With r2SCAN, we obtain for Ni2PdCu3 (space group R-3m, no. 166) a Ni–Cu nearest-neighbor distance of 2.52 Å and a Pd–Cu nearest-neighbor distance of 2.55 Å.

With HSE06, we obtain for Sr3Ta4O12F2 (space group R-3m, no. 166) a calculated band gap E_g of 4.96 eV.

With r2SCAN, we obtain for Y5Al2Sn (space group I4/mcm, no. 140) a ħω_p of 1.75 eV, a square root of the mean-square Fermi velocity of 2.34 ×10⁵ m/s, a ρλ of 39.9 ×10⁻¹⁶ Ω m², a lowest Drude plasma frequency of 1.51 eV, a max. plasma freq. of 1.86 eV and a ρ_0λ along the best axis of 35.6 ×10⁻¹⁶ Ω m².

With r2SCAN, we obtain for TeSO4 (space group Cc, no. 9) an E(VB) − E(VB−1) of 0.46 eV.

Calculations on Cs7Ca4(N3)15 (space group P-1) with HSE06 yield a calculated band gap E_g of 5.29 eV.

Calculations on La2Ir2Si2B (space group C2/m, no. 12) with r2SCAN yield an average partial charge on lanthanum by Bader partitioning of 1.54 e, an average partial charge on iridium by Bader partitioning of -1.71 e, an average partial charge on silicon by Bader partitioning of 0.20 e and an average partial charge on boron by Bader partitioning of -0.07 e.

Calculations on NpFe4Al8 (space group I4/mmm, no. 139) with r2SCAN yield a ρλ along the worst axis of 25.4 ×10⁻¹⁶ Ω m² and a transport spin polarization of -3 %.

Calculations on LiTlZnTe2 (space group C2/m, no. 12) with r2SCAN+rVV10 yield a Zn–Te nearest-neighbor distance of 2.65 Å, a Li–Te nearest-neighbor distance of 2.72 Å and a Tl–Te nearest-neighbor distance of 3.41 Å.